InGaZnO4 in the amorphous phase, Zn atom (bonded to 4 O; 3.88 Å from the defect) at interstitial H (charge +1; as a hydroxyl; nearest metals Zn at 2.2 Å, Ga at 2.4 Å, In at 2.7 Å, Ga at 2.8 Å and In at 2.9 Å) by DFT-r2SCAN (remark: such values missed their lab check; a learned potential made the glass) → quadrupole coupling C_Q of ⁶⁷Zn -18.3 MHz, field-gradient asymmetry η 0.83
a-SiO2 with an OH site density of 4.1 sites/nm², reaction [CHO2]* + Ru(tmm)(CO)3 → [CHO2]Ru(tmm)(CO)2* + CO (Ru(tmm)(CO)3 = tricarbonyl(trimethylenemethane)ruthenium) at a full inhibitor layer of HCOOH (bound by HCOOH + OH* → CHO2* + H2O; 4.1 per nm²), 1.45 nm² supercell by ωB97M-V//r²SCAN+rVV10 (remark: not checked against measurements; one patch of a glass that a learned potential made; the separated products may be too high; the slab has a lower form) → reaction energy (from the separated reactants to the separated products) 0.96 eV
magnesium oxide, substitutional Zn on the Mg site, charge 0, atom: O with 5 Mg at 2.08 to 2.10 Å and 1 Zn at 2.13 Å, 2.1 Å from the defect by PBEsol ΔSCF on r²SCAN geometries (remark: such values missed their lab check) → core-level O 1s binding-energy shift (relative to the perfect crystal) -0.03 eV
the gas-phase reaction Ru(chd)(CO)3 → Ru(chd)(CO)2 + CO, chd: 1,3-cyclohexadiene by a collision-limit estimate on r²SCAN-D4//PBE0-D3(BJ) (remark: not checked against measurements) → log10 of an upper bound on the high-pressure rate constant in s⁻¹ (200 °C) -1.6, log10 of an upper bound on the high-pressure rate constant in s⁻¹ (300 °C) 1.9, log10 of an upper bound on the high-pressure rate constant in s⁻¹ (400 °C) 4.3
electron-attachment-induced cleavage of vapor-phase LaFCl2 into neutral LaFCl and the atomic chlorine anion by PBE0-D3(BJ)//ωB97X-D3(BJ) (remark: not checked against measurements) → thermochemical threshold energy at 0 K 1.74 eV
perovskite CaTiO3, (001) film at 0% biaxial strain, space group Pnma by DFT-PBEsol (remark: not checked against measurements) → theoretical band gap 2.4 eV
indium phosphide, substitutional Au on the In site by DFT-HSE06 (remark: a further charge may be stable) → highest stable charge 0.00 e, lowest stable charge -2 e
a-TiO2 with an OH site density of 4.1 sites/nm², MoO2Cl2 adsorbed, 1.46 nm² supercell by transition-state theory on optB88-vdW//r²SCAN+rVV10 (remark: not checked against measurements; one patch of a glass that a learned potential made) → Arrhenius activation energy of molecular desorption (250 °C) 1.14 eV, log10 of the rate constant of molecular desorption in s⁻¹ (150 °C) 4.8, log10 of the rate constant of molecular desorption in s⁻¹ (250 °C) 7.5, log10 of the rate constant of molecular desorption in s⁻¹ (350 °C) 9.2, log10 of the rate constant of molecular desorption in s⁻¹ (450 °C) 10.5
hydroxylated monoclinic HfO2(-111), with 2.3 terminal OH and 2.3 bridging OH per nm², C atom (bonded to 3 H and C) of intact adsorbed acetic acid, coverage 0.76 per nm² by PBEsol ΔSCF on r²SCAN+rVV10 geometries (remark: not checked against measurements; at best metastable, as a reacted form is lower) → core-level C 1s binding-energy shift (relative to C bonded to 3 H and C in gaseous AcOH) -0.86 eV
Ru(0001)-p(2×2)-O (θ = 1/4, hcp sites), C atom (in CH3; bonded to 3 H, and to 3 Ru of the surface) of reacted AlMe3 (split into C2H6Al (on O and Ru) and CH3 (on Ru)), coverage 0.99 × 10¹⁴ cm⁻² by r²SCAN+rVV10 (remark: other products may be lower) → shortest bond length C-H 1.09 Å, longest bond length C-H 1.15 Å, shortest bond length C-Ru (to the surface) 2.24 Å, longest bond length C-Ru (to the surface) 2.49 Å, height above the adsorbate-free surface's top heavy atom 0.6 Å
(Mg, Hf)-codoped w-GaN with Mg on 12.5% and Hf on 12.5% of cation sites, fully relaxed Ga36Mg6Hf6N48 supercell, one special quasi-random structure by r²SCAN+rVV10 (remark: not checked against measurements) → electromechanical coupling kt² 7.3 %
Si(001)/Si4O5N2 interface, Si dangling bond (backed by three Si, a model of the Pb1 centre) with P in place of the Si near the interface, at a depth of 1.1 Å in the Si from interface 2 by HISS (remark: one site in one model; not checked against measurements) → passivation reaction energy (negative if exothermic) exchanging atoms with black P and Si (Fermi level at mid-gap of Si) -1.57 eV